Relaxed structures from a DFT study of Co substituting for Al at the coincidence interface of IrAl(110) with O-terminated α-quartz SiO2(0001)

They can include metastable forms and reference structures, such as a clean host or a free molecule. Learned potentials proposed many of the starting structures, and made any amorphous part.

A slab (Al62CoIr63O72Si30, net moment 2 μB), relaxed in r2SCAN with the first 38 atoms held:
228
Lattice="0 8.4671 0 -14.9678 0 0 0 0 37.18" pbc="T T F"
Si -12.215 1.579 15.008
Si -9.733 5.807 15.061
Si -14.733 5.739 15.227
Si -7.29 1.727 15.259
Si -2.18 1.705 15.303
Si -4.706 5.992 15.285
O -13.592 0.952 15.493
O -0.994 4.904 15.822
O -10.976 5.304 15.922
O -5.91 1.82 16.134
O -8.476 5.984 16.102
O -3.346 6.146 16.165
O -8.473 1.477 16.342
O -11.264 1.665 16.34
O -3.3 1.253 16.43
O -0.937 1.65 16.403
O -5.817 5.534 16.43
O -13.713 5.913 16.502
Al -14.182 0.908 17.114
Al -2.096 5.154 17.146
Al -4.886 0.878 17.309
Al -7.585 5.045 17.321
Al -10.785 0.637 17.728
Al -10.874 5.057 17.655
Al -1.925 0.715 17.847
Al -7.863 0.76 17.882
Al -13.788 4.834 17.921
Ir -12.205 2.905 18.034
Al -4.857 4.988 17.969
Ir -9.213 7.127 18.039
Ir -6.293 2.949 18.109
Ir -0.476 2.998 18.096
Ir -9.199 3.079 18.081
Ir -3.297 3.081 18.127
Ir -3.395 7.19 18.108
Ir -12.468 7.272 18.088
Ir -6.241 7.305 18.103
Ir -0.278 7.27 18.103
O -8.783 2.974 6.512
O -11.353 7.249 6.54
O -6.068 7.252 6.507
O -13.941 2.916 6.644
O -3.562 3.074 6.627
O -1.344 7.326 6.619
O -4.603 2.252 7.548
O -7.074 6.505 7.527
O -12.175 6.41 7.649
O -2.259 6.454 7.623
O -9.659 2.239 7.652
O -14.81 2.133 7.754
Si -8.688 3.486 8.043
Si -11.266 7.683 8.096
Si -6.128 7.719 8.053
Si -13.862 3.382 8.191
Si -3.712 3.45 8.192
Si -1.347 7.672 8.199
O -6.766 0.638 8.501
O -9.307 4.871 8.516
O -11.973 0.529 8.651
O -14.522 4.74 8.697
O -4.415 4.791 8.686
O -2.05 0.508 8.785
O -7.416 3.152 8.98
O -9.955 7.381 8.992
O -12.585 3.053 9.119
O -4.961 7.349 9.105
O -0.109 7.289 9.158
O -2.581 3.053 9.273
Si -6.922 1.76 9.642
Si -9.427 6.001 9.656
Si -12.033 1.679 9.777
Si -14.524 5.913 9.803
Si -4.469 5.966 9.783
Si -2.072 1.654 9.913
O -10.565 1.951 10.394
O -5.517 2.027 10.406
O -13.039 6.184 10.369
O -3.013 6.208 10.444
O -7.995 6.26 10.368
O -0.61 1.886 10.551
O -8.014 1.248 10.713
O -10.499 5.493 10.755
O -13.055 1.201 10.943
O -0.547 5.469 11.015
O -5.509 5.553 10.953
O -3.106 1.205 11.083
Si -9.445 1.413 11.431
Si -11.937 5.698 11.454
Si -7.003 5.727 11.534
Si -4.591 1.52 11.633
Si -2.016 5.739 11.63
Si -14.476 1.466 11.661
O -9.861 8.438 12.018
O -12.393 4.292 12.09
O -7.499 4.297 12.092
O -5.232 0.205 12.31
O -2.582 4.402 12.341
O -14.946 0.128 12.433
O -9.311 2.476 12.638
O -11.838 6.822 12.607
O -14.354 2.67 12.729
O -1.959 6.902 12.747
O -4.508 2.665 12.774
O -6.985 6.782 12.765
Si -10.817 7.914 13.217
Si -8.435 3.673 13.255
Si -13.299 3.752 13.312
Si -6.14 7.971 13.446
Si -3.547 3.758 13.459
Si -0.987 7.941 13.508
O -11.606 0.706 13.804
O -9.402 4.804 13.839
O -14.096 4.982 13.963
O -7.146 0.541 14.16
O -1.944 0.604 14.171
O -4.498 4.86 14.161
O -12.37 3.078 14.432
O -9.95 7.266 14.4
O -7.51 3.117 14.465
O -2.626 3.065 14.601
O -5.148 7.372 14.591
O -0.202 7.2 14.694
Ir -9.325 0.696 20.049
Al -13.788 2.796 19.976
Al -10.786 2.824 20.023
Ir -12.31 4.933 20.049
Al -10.814 7.046 19.961
Al -1.823 7.049 20.031
Ir -12.288 0.704 20.073
Ir -6.334 0.719 20.111
Ir -3.339 0.71 20.08
Ir -0.35 0.745 20.087
Al -7.812 2.835 20.065
Al -4.823 2.811 20.083
Al -1.851 2.845 20.113
Ir -9.326 4.949 20.081
Ir -6.335 4.948 20.097
Ir -0.328 4.939 20.076
Ir -3.325 4.967 20.134
Al -7.812 7.041 20.06
Al -13.823 7.072 20.1
Al -4.831 7.072 20.114
Al -13.792 0.721 22.124
Al -10.827 0.711 22.127
Al -7.831 0.709 22.144
Al -1.842 0.715 22.13
Al -13.818 4.943 22.124
Al -10.802 4.947 22.128
Al -4.829 0.712 22.161
Ir -12.309 2.834 22.163
Ir -9.317 2.812 22.182
Ir -6.332 2.828 22.211
Ir -3.34 2.831 22.203
Ir -0.328 2.822 22.192
Al -7.836 4.95 22.158
Al -4.836 4.95 22.161
Al -1.821 4.952 22.165
Ir -12.302 7.045 22.169
Ir -9.33 7.066 22.186
Ir -6.335 7.055 22.211
Ir -3.325 7.056 22.213
Ir -0.343 7.072 22.186
Ir -12.31 4.939 24.25
Ir -12.306 0.709 24.254
Ir -9.327 0.71 24.28
Ir -6.338 0.696 24.278
Ir -3.33 0.694 24.257
Ir -0.328 0.702 24.253
Al -13.806 2.831 24.291
Al -10.823 2.825 24.281
Al -7.817 2.83 24.31
Al -4.828 2.824 24.304
Al -1.831 2.821 24.291
Ir -9.321 4.933 24.278
Ir -6.326 4.948 24.304
Ir -3.33 4.93 24.29
Ir -0.337 4.946 24.274
Al -13.796 7.057 24.275
Al -10.827 7.063 24.299
Al -7.844 7.056 24.309
Al -4.818 7.05 24.314
Al -1.829 7.055 24.322
Al -13.819 0.725 26.371
Al -10.828 0.697 26.431
Al -7.824 0.712 26.407
Al -4.858 0.694 26.373
Al -1.782 0.69 26.373
Ir -3.326 2.745 26.36
Ir -12.297 2.828 26.352
Ir -9.323 2.832 26.379
Ir -6.323 2.828 26.376
Ir -0.339 2.829 26.351
Al -13.801 4.938 26.395
Al -7.829 4.943 26.448
Al -4.779 4.922 26.45
Al -1.876 4.934 26.433
Al -10.832 4.972 26.378
Ir -12.338 7.079 26.367
Ir -9.336 7.062 26.382
Ir -6.34 7.051 26.394
Ir -3.329 7.068 26.379
Ir -0.296 7.058 26.376
Ir -3.319 0.629 28.38
Ir -12.354 0.827 28.436
Ir -12.305 4.891 28.409
Ir -0.328 4.922 28.418
Ir -9.341 0.738 28.467
Ir -6.268 0.743 28.465
Ir -0.352 0.798 28.461
Al -7.797 2.788 28.544
Ir -9.362 4.963 28.476
Ir -6.326 4.979 28.505
Ir -3.33 5.217 28.547
Al -13.844 2.847 28.605
Al -10.813 2.871 28.603
Al -4.929 7.107 28.647
Al -1.624 7.1 28.64
Al -7.853 7.158 28.552
Co -10.945 7.055 28.716
Ir -4.663 2.939 28.768
Ir -1.992 2.941 28.751
Ir -13.763 7.113 28.802
Al -10.884 0.479 30.306
Al -7.886 4.983 30.349
Al -4.748 1.166 30.419
Al -1.882 1.181 30.419
Al -13.757 5.338 30.36
Al -3.311 3.631 30.676

A slab (Al62CoIr63O72Si30, net moment 2.2 μB), relaxed in r2SCAN with the first 38 atoms held:
228
Lattice="0 8.4671 0 -14.9678 0 0 0 0 37.18" pbc="T T F"
Si -12.215 1.579 15.008
Si -9.733 5.807 15.061
Si -14.733 5.739 15.227
Si -7.29 1.727 15.259
Si -2.18 1.705 15.303
Si -4.706 5.992 15.285
O -13.592 0.952 15.493
O -0.994 4.904 15.822
O -10.976 5.304 15.922
O -5.91 1.82 16.134
O -8.476 5.984 16.102
O -3.346 6.146 16.165
O -8.473 1.477 16.342
O -11.264 1.665 16.34
O -3.3 1.253 16.43
O -0.937 1.65 16.403
O -5.817 5.534 16.43
O -13.713 5.913 16.502
Al -14.182 0.908 17.114
Al -2.096 5.154 17.146
Al -4.886 0.878 17.309
Al -7.585 5.045 17.321
Al -10.785 0.637 17.728
Al -10.874 5.057 17.655
Al -1.925 0.715 17.847
Al -7.863 0.76 17.882
Al -13.788 4.834 17.921
Ir -12.205 2.905 18.034
Al -4.857 4.988 17.969
Ir -9.213 7.127 18.039
Ir -6.293 2.949 18.109
Ir -0.476 2.998 18.096
Ir -9.199 3.079 18.081
Ir -3.297 3.081 18.127
Ir -3.395 7.19 18.108
Ir -12.468 7.272 18.088
Ir -6.241 7.305 18.103
Ir -0.278 7.27 18.103
O -8.783 2.973 6.51
O -11.357 7.247 6.539
O -6.072 7.249 6.505
O -13.934 2.922 6.639
O -3.562 3.073 6.626
O -1.347 7.321 6.619
O -4.603 2.25 7.546
O -7.074 6.503 7.527
O -9.659 2.237 7.65
O -12.177 6.409 7.65
O -2.26 6.449 7.623
O -14.806 2.135 7.745
Si -8.688 3.484 8.041
Si -11.266 7.682 8.094
Si -6.127 7.717 8.051
Si -13.858 3.383 8.187
Si -3.712 3.448 8.191
Si -1.349 7.668 8.199
O -6.765 0.637 8.499
O -9.307 4.869 8.516
O -11.973 0.528 8.649
O -14.52 4.74 8.696
O -4.416 4.789 8.685
O -2.051 0.506 8.783
O -7.416 3.15 8.978
O -9.955 7.379 8.988
O -12.583 3.053 9.116
O -4.959 7.347 9.102
O -0.11 7.288 9.157
O -2.581 3.05 9.272
Si -6.921 1.759 9.64
Si -9.427 6 9.654
Si -12.031 1.679 9.774
Si -14.523 5.912 9.802
Si -4.468 5.964 9.781
Si -2.073 1.652 9.911
O -10.563 1.95 10.391
O -5.516 2.027 10.404
O -13.039 6.184 10.369
O -3.012 6.206 10.442
O -7.995 6.26 10.366
O -0.61 1.882 10.549
O -8.013 1.248 10.711
O -10.499 5.495 10.754
O -13.053 1.203 10.941
O -0.547 5.467 11.014
O -5.509 5.554 10.951
O -3.106 1.202 11.082
Si -9.444 1.413 11.43
Si -11.937 5.699 11.453
Si -7.003 5.728 11.532
Si -4.59 1.521 11.632
Si -2.014 5.74 11.628
Si -14.475 1.467 11.66
O -9.86 8.439 12.018
O -12.391 4.293 12.091
O -7.498 4.298 12.092
O -5.233 0.208 12.311
O -2.579 4.405 12.344
O -14.941 0.13 12.437
O -9.311 2.477 12.636
O -11.838 6.824 12.606
O -14.355 2.674 12.725
O -1.957 6.906 12.741
O -4.506 2.667 12.771
O -6.984 6.784 12.763
Si -10.816 7.914 13.216
Si -8.434 3.673 13.254
Si -13.299 3.753 13.311
Si -6.14 7.972 13.446
Si -3.546 3.759 13.459
Si -0.986 7.943 13.507
O -11.605 0.706 13.805
O -9.402 4.803 13.839
O -14.095 4.983 13.963
O -7.147 0.54 14.161
O -1.943 0.604 14.17
O -4.499 4.86 14.161
O -12.371 3.077 14.431
O -9.95 7.266 14.4
O -7.51 3.116 14.464
O -2.626 3.065 14.601
O -5.148 7.372 14.59
O -0.203 7.199 14.693
Ir -9.326 0.697 20.049
Al -13.788 2.796 19.976
Al -10.786 2.824 20.024
Al -10.814 7.048 19.962
Al -1.824 7.05 20.031
Ir -12.287 0.705 20.076
Ir -6.333 0.72 20.109
Ir -3.339 0.711 20.08
Ir -0.35 0.745 20.088
Al -7.812 2.835 20.064
Al -4.823 2.812 20.082
Al -1.851 2.845 20.113
Ir -12.31 4.934 20.05
Ir -6.336 4.949 20.094
Ir -0.328 4.94 20.076
Ir -9.328 4.95 20.081
Ir -3.324 4.968 20.131
Al -7.813 7.042 20.06
Al -13.822 7.072 20.101
Al -4.83 7.073 20.113
Al -13.792 0.721 22.128
Al -10.827 0.711 22.133
Al -7.831 0.71 22.143
Al -1.843 0.716 22.132
Al -13.819 4.944 22.124
Al -10.803 4.948 22.129
Al -4.83 0.713 22.161
Ir -12.31 2.834 22.167
Ir -9.319 2.813 22.182
Ir -6.333 2.829 22.205
Ir -3.339 2.832 22.2
Ir -0.327 2.823 22.191
Al -7.837 4.952 22.154
Al -4.836 4.951 22.157
Al -1.821 4.952 22.163
Ir -12.301 7.045 22.174
Ir -9.332 7.068 22.185
Ir -6.334 7.057 22.206
Ir -3.327 7.057 22.213
Ir -0.344 7.072 22.184
Ir -12.307 0.706 24.265
Ir -9.325 0.713 24.283
Ir -6.338 0.702 24.273
Ir -3.332 0.695 24.257
Ir -0.328 0.702 24.256
Al -13.808 2.828 24.292
Al -10.819 2.824 24.283
Al -7.817 2.83 24.309
Al -4.831 2.823 24.302
Al -1.832 2.819 24.288
Ir -12.311 4.939 24.258
Ir -9.32 4.936 24.275
Ir -6.327 4.945 24.291
Ir -3.33 4.929 24.285
Ir -0.339 4.945 24.271
Al -13.805 7.058 24.268
Al -10.82 7.065 24.312
Al -7.838 7.06 24.297
Al -4.825 7.053 24.321
Al -1.832 7.056 24.32
Al -13.82 0.723 26.395
Al -10.816 0.709 26.443
Al -7.817 0.698 26.423
Al -4.868 0.691 26.384
Al -1.786 0.688 26.376
Ir -3.329 2.743 26.357
Ir -12.297 2.814 26.361
Ir -9.321 2.827 26.378
Ir -6.325 2.828 26.371
Ir -0.34 2.823 26.35
Al -13.807 4.931 26.388
Al -4.778 4.93 26.434
Al -1.883 4.932 26.432
Al -10.827 4.957 26.375
Al -7.818 4.957 26.437
Ir -12.346 7.079 26.376
Ir -9.326 7.069 26.382
Ir -6.349 7.055 26.377
Ir -3.326 7.069 26.374
Ir -0.296 7.054 26.372
Ir -3.32 0.609 28.39
Ir -12.333 4.888 28.411
Ir -0.327 4.897 28.405
Ir -9.327 4.955 28.447
Ir -9.307 0.746 28.496
Ir -12.329 0.799 28.491
Ir -6.289 0.763 28.477
Ir -0.364 0.817 28.472
Ir -6.306 4.968 28.467
Ir -3.337 5.234 28.545
Al -10.896 7.012 28.54
Al -13.837 2.832 28.605
Al -7.786 2.822 28.579
Al -10.8 2.895 28.569
Al -4.982 7.112 28.63
Ir -4.668 2.935 28.749
Ir -2.011 2.944 28.741
Co -7.826 7.136 28.733
Al -1.599 7.093 28.655
Ir -13.83 7.13 28.827
Al -7.847 5.207 30.315
Al -10.815 0.697 30.355
Al -4.763 1.175 30.416
Al -1.903 1.202 30.427
Al -13.79 5.338 30.358
Al -3.333 3.646 30.667

A slab (Al62CoIr63O72Si30, net moment 2.7 μB), relaxed in r2SCAN with the first 38 atoms held:
228
Lattice="0 8.4671 0 -14.9678 0 0 0 0 37.18" pbc="T T F"
Si -12.215 1.579 15.008
Si -9.733 5.807 15.061
Si -14.733 5.739 15.227
Si -7.29 1.727 15.259
Si -2.18 1.705 15.303
Si -4.706 5.992 15.285
O -13.592 0.952 15.493
O -0.994 4.904 15.822
O -10.976 5.304 15.922
O -5.91 1.82 16.134
O -8.476 5.984 16.102
O -3.346 6.146 16.165
O -8.473 1.477 16.342
O -11.264 1.665 16.34
O -3.3 1.253 16.43
O -0.937 1.65 16.403
O -5.817 5.534 16.43
O -13.713 5.913 16.502
Al -14.182 0.908 17.114
Al -2.096 5.154 17.146
Al -4.886 0.878 17.309
Al -7.585 5.045 17.321
Al -10.785 0.637 17.728
Al -10.874 5.057 17.655
Al -1.925 0.715 17.847
Al -7.863 0.76 17.882
Al -13.788 4.834 17.921
Ir -12.205 2.905 18.034
Al -4.857 4.988 17.969
Ir -9.213 7.127 18.039
Ir -6.293 2.949 18.109
Ir -0.476 2.998 18.096
Ir -9.199 3.079 18.081
Ir -3.297 3.081 18.127
Ir -3.395 7.19 18.108
Ir -12.468 7.272 18.088
Ir -6.241 7.305 18.103
Ir -0.278 7.27 18.103
O -8.784 2.973 6.512
O -11.352 7.25 6.539
O -6.068 7.252 6.506
O -13.939 2.917 6.642
O -3.561 3.072 6.627
O -1.344 7.323 6.619
O -4.602 2.25 7.548
O -7.073 6.504 7.526
O -12.173 6.41 7.647
O -2.259 6.452 7.623
O -9.66 2.238 7.652
O -14.809 2.133 7.752
Si -8.688 3.485 8.042
Si -11.264 7.683 8.095
Si -6.127 7.717 8.053
Si -13.86 3.382 8.19
Si -3.711 3.448 8.192
Si -1.346 7.67 8.198
O -6.766 0.636 8.502
O -9.306 4.87 8.516
O -11.973 0.528 8.651
O -14.52 4.74 8.697
O -4.415 4.789 8.686
O -2.049 0.507 8.784
O -7.415 3.15 8.979
O -9.954 7.38 8.991
O -12.584 3.052 9.118
O -4.96 7.347 9.104
O -0.108 7.288 9.157
O -2.58 3.051 9.273
Si -6.921 1.759 9.642
Si -9.426 6.001 9.656
Si -12.031 1.678 9.776
Si -14.522 5.912 9.802
Si -4.468 5.965 9.783
Si -2.072 1.652 9.912
O -10.564 1.951 10.392
O -5.516 2.027 10.405
O -13.037 6.183 10.368
O -3.012 6.207 10.443
O -7.994 6.26 10.367
O -0.609 1.883 10.55
O -8.013 1.249 10.713
O -10.498 5.494 10.755
O -13.053 1.202 10.944
O -0.546 5.468 11.014
O -5.508 5.553 10.953
O -3.106 1.203 11.083
Si -9.444 1.413 11.431
Si -11.936 5.699 11.454
Si -7.002 5.727 11.533
Si -4.59 1.521 11.633
Si -2.014 5.74 11.629
Si -14.475 1.466 11.661
O -9.861 8.439 12.018
O -12.392 4.292 12.091
O -7.498 4.297 12.092
O -5.232 0.207 12.311
O -2.579 4.404 12.343
O -14.943 0.129 12.436
O -9.311 2.477 12.638
O -11.837 6.823 12.606
O -14.354 2.673 12.727
O -1.957 6.905 12.743
O -4.506 2.666 12.772
O -6.984 6.783 12.764
Si -10.816 7.914 13.216
Si -8.434 3.673 13.255
Si -13.298 3.753 13.312
Si -6.139 7.972 13.447
Si -3.546 3.759 13.459
Si -0.986 7.942 13.508
O -11.605 0.706 13.804
O -9.402 4.804 13.839
O -14.095 4.983 13.963
O -7.147 0.54 14.161
O -1.943 0.604 14.17
O -4.498 4.86 14.161
O -12.371 3.077 14.431
O -9.95 7.266 14.4
O -7.51 3.116 14.464
O -2.626 3.065 14.601
O -5.148 7.372 14.591
O -0.203 7.2 14.694
Ir -9.326 0.697 20.049
Al -13.787 2.796 19.976
Al -10.786 2.824 20.024
Ir -12.309 4.934 20.049
Al -10.814 7.047 19.961
Al -1.824 7.05 20.03
Ir -12.287 0.705 20.075
Ir -6.333 0.72 20.11
Ir -3.339 0.711 20.08
Ir -0.349 0.745 20.087
Al -7.812 2.835 20.066
Al -4.823 2.812 20.083
Al -1.852 2.845 20.113
Ir -9.327 4.949 20.081
Ir -6.336 4.947 20.095
Ir -0.328 4.939 20.075
Ir -3.324 4.968 20.132
Al -7.813 7.041 20.059
Al -13.822 7.072 20.099
Al -4.83 7.073 20.113
Al -13.791 0.722 22.127
Al -10.827 0.711 22.133
Al -7.83 0.71 22.144
Al -1.842 0.717 22.131
Al -13.817 4.943 22.122
Al -10.802 4.947 22.129
Al -4.83 0.713 22.162
Ir -12.308 2.834 22.168
Ir -9.318 2.812 22.186
Ir -6.332 2.829 22.209
Ir -3.341 2.832 22.203
Ir -0.327 2.823 22.191
Al -7.836 4.951 22.155
Al -4.836 4.951 22.158
Al -1.821 4.952 22.162
Ir -12.301 7.046 22.171
Ir -9.331 7.068 22.183
Ir -6.334 7.056 22.205
Ir -3.325 7.057 22.211
Ir -0.344 7.073 22.182
Ir -12.306 0.707 24.264
Ir -9.325 0.705 24.284
Ir -6.339 0.695 24.274
Ir -3.331 0.697 24.257
Ir -0.327 0.703 24.254
Al -13.806 2.829 24.291
Al -10.816 2.824 24.291
Al -7.811 2.831 24.309
Al -4.837 2.824 24.315
Al -1.831 2.821 24.288
Ir -12.311 4.939 24.255
Ir -9.319 4.942 24.277
Ir -3.33 4.931 24.286
Ir -0.338 4.946 24.269
Ir -6.327 4.954 24.294
Al -13.804 7.06 24.264
Al -10.824 7.065 24.303
Al -7.84 7.06 24.303
Al -4.819 7.055 24.312
Al -1.83 7.057 24.319
Ir -0.338 2.826 26.347
Al -13.818 0.726 26.394
Al -10.821 0.715 26.443
Al -7.821 0.736 26.424
Al -4.864 0.701 26.38
Al -1.783 0.689 26.373
Ir -3.318 2.747 26.36
Ir -12.3 2.817 26.362
Ir -9.316 2.828 26.37
Ir -6.326 2.827 26.375
Al -13.807 4.934 26.386
Al -7.819 4.925 26.443
Al -4.78 4.922 26.432
Al -1.878 4.937 26.43
Al -10.829 4.953 26.374
Ir -12.344 7.081 26.371
Ir -9.333 7.071 26.391
Ir -6.346 7.06 26.381
Ir -3.329 7.073 26.374
Ir -0.294 7.057 26.369
Ir -3.318 0.631 28.383
Ir -12.337 4.888 28.407
Ir -0.324 4.91 28.405
Ir -9.32 0.708 28.498
Ir -6.286 0.746 28.465
Ir -12.332 0.816 28.494
Ir -0.364 0.816 28.469
Al -10.767 2.906 28.543
Ir -9.334 5.003 28.451
Ir -6.308 4.997 28.46
Ir -3.34 5.223 28.535
Al -13.845 2.839 28.607
Al -10.95 7.024 28.564
Al -7.81 7.14 28.603
Al -4.931 7.12 28.642
Al -1.617 7.098 28.645
Co -7.821 2.823 28.723
Ir -1.998 2.95 28.745
Ir -4.68 2.943 28.753
Ir -13.825 7.141 28.83
Al -7.84 4.777 30.315
Al -10.823 0.743 30.361
Al -4.774 1.183 30.414
Al -1.904 1.199 30.424
Al -13.787 5.346 30.357
Al -3.329 3.645 30.664
